a-SiO2 (4.1 OH/nm²), surface O atom (bonded to Si, and to Ga of the adsorbate; 0.6 Å below the adsorbate-free surface's top heavy atom; one of 2 alike) beside the adsorbed product of the step O-H* + (O)2GaEt* → (O)3Ga* + C2H6 (earlier: GaEt3 binds at O-H and loses Et as C2H6, then the grafted group loses Et as C2H6 to another O-H), adsorbed at an areal density of 0.69/nm² by r2SCAN+rVV10 (remark: one small patch, and a learned potential made the glass; the surface is metastable, as it has a lower form; the product may have lower forms) -> bond length d(O-Si) 1.65 Å, d(O–Ga_ads) 1.79 Å